| compound | space group | case | theory | result |
|---|---|---|---|---|
| ZrNiAl-type LaPtSn | - | (20-21) slab | r2SCAN+rVV10 | surface formation energy 1.24 J/m^2 |
| Mn3Pt7 | C2/m | (310) surface | DFT-r2SCAN | vacuum work function 4.82 eV |
| Mn₁₀Pb₃Sn₃ | P-62m | - | DFT-r2SCAN | formation energy from the elements 0.14 eV atom⁻¹ |
| K2NiF4-type Sr₂TiO₄ | - | neutral titanium vacancy, Ti-rich limit | DFT-r2SCAN | formation enthalpy 14.33 eV |
| LiMg₆GaO₈ | Fm-3m | - | DFT-r2SCAN | formation energy from the elements -2.78 eV atom⁻¹ |
| LuCuGa2 | Cmcm | (021) surface | DFT-r2SCAN | surface formation energy 1.25 J/m^2 |
| Ir₆Zn₅Si | Immm | species: O2 | DFT-r2SCAN | energy liberated on incorporation of O₂ 7.27 eV per molecule; gravimetric O₂ uptake in the first step 2.1 % |
| V₇₂CuGe₂₃N₂₄ | Fmm2 | - | DFT-r2SCAN | volumetric mass density 6.76 g/cm^3; energy relative to competing phases 18 meV atom⁻¹; cohesive energy 5.34 eV atom⁻¹; density of states at the Fermi energy 0.61 per eV per atom |
| CuHgInTe₃ | C222₁ | (010) slab | r2SCAN+rVV10 | semilocal IP 4.60 eV; CBM depth below vacuum (semi-local functional) 4.32 eV |
| PbTiO₃ | Amm2 | (111) slab | DFT-r2SCAN | surface formation energy 0.93 J/m^2 |
| Sc₂Pd₃Sn | P-3m1 | - | DFT-r2SCAN | compression modulus 128 GPa |
| Ba₄O₃ | R-3m | - | optB88-vdW | volume per atom 25.9 Å3/atom |
| TmPt₂Cu | P4/mmm | - | DFT-r2SCAN | volume per atom 16.1 Å3/atom |
| Ga8Te12Se3 | C2/c | - | r2SCAN+rVV10 | formation energy from the elements -0.42 eV atom⁻¹ |
| Nb₇Zn₆ | R-3m | (20-25) slab | DFT-r2SCAN | vacuum work function 4.15 eV |
| Nb₂InB | P6₃/mmc | - | DFT-r2SCAN | highest zone-centre vibrational wavenumber excluding the longitudinal-optical (LO) shift 653 1/cm |